First-principles data

- Mo3Pd13 in Amm2: r²SCAN mass per unit volume 11.63 g/cm3, decomposition energy ΔEd (compound minus competing phases) 37 meV/atom, cohesive energy 4.44 eV per atom, total density of states (TDOS) at EF 0.72 per eV per atom
- Lu2Ir3Si5 in Ibam, no. 72: r²SCAN mass per unit volume 10.99 g/cm3, decomposition energy ΔEd (compound minus competing phases) -18 meV/atom, cohesive energy 6.32 eV per atom, total density of states (TDOS) at EF 0.31 per eV per atom
- Li2MnN2 in P-3m1, no. 164: r²SCAN particle elongation (Gibbs–Wulff construction) 1, flatness of the Wulff construction 3.85, percentage area of the main crystallographic form in the equilibrium habit 65 %, weighted surface energy of the Wulff shape 0.54 J m-2, formation energy E_f of 5 nm NPs -0.585 eV per atom
- Y3Mg in P6_3/mmc, no. 194, (0001) surface plane: r²SCAN WF 3.5 eV